Computed values

SnCdSe2 (P-4m2) was studied in rVV10+SOC, where its formation enthalpy equals -0.36 eV per atom. TaTiMoS6 (#156) was studied in HSE06+D3(BJ) (remark: doubtful: it includes the strain energy of another functional's geometry), where its formation enthalpy equals -1.18 eV per atom. Within DFT (r2SCAN), Na2LiAg2AuC6 (C2) is found to have a formation enthalpy of 0.27 eV per atom. Within OFR2, Y2Ir3Cu (#166) (remark: doubtful: it includes the strain energy of another functional's geometry) is found to have a formation enthalpy of -0.70 eV per atom. SrRuCoAs2 (#119) was studied in BEEF-vdW, where its formation enthalpy equals -0.60 eV per atom. Within MACE-MPA-0 (machine-learned potential), Mg6In2N (P4/mmm) is found to have a formation enthalpy of -0.25 eV per atom. Rh4As4Te3S (Cm) was studied in vdW-DF-cx (remark: doubtful: it includes the strain energy of another functional's geometry), where its formation enthalpy equals -0.47 eV per atom. In2Al2AsSb3 (#115) was studied in DFT (r2SCAN), where its formation enthalpy equals -0.28 eV per atom. Within r²SCAN-L, Pt5S3Se5Te2 (#156) (remark: doubtful: it includes the strain energy of another functional's geometry) is found to have a formation enthalpy of -0.36 eV per atom. Within r²SCAN+D4, Rb3LuBr5Cl (P1) (remark: doubtful: it includes the strain energy of another functional's geometry) is found to have a formation enthalpy of -2.25 eV per atom. CaMgO2 (P4/nmm) was studied in MACE-MPA-0+D3(BJ) (machine-learned potential), where its formation enthalpy equals -2.86 eV per atom. SrGeSn2O6 (Imm2) was studied in SCAN (remark: doubtful: it includes the strain energy of another functional's geometry), where its formation enthalpy equals -1.99 eV per atom. BaAuAl2Ge (#107) was studied in OFR2, where its formation enthalpy equals -0.61 eV per atom. CaBeSe2 (#122) was studied in rSCAN (remark: doubtful: it includes the strain energy of another functional's geometry), where its formation enthalpy equals -1.43 eV per atom. Within SCAN, NiCu (#221) is found to have a formation enthalpy of 0.13 eV per atom. Within DFT (r2SCAN), Co4HfZrSi4 (#65) is found to have a formation enthalpy of -0.73 eV per atom.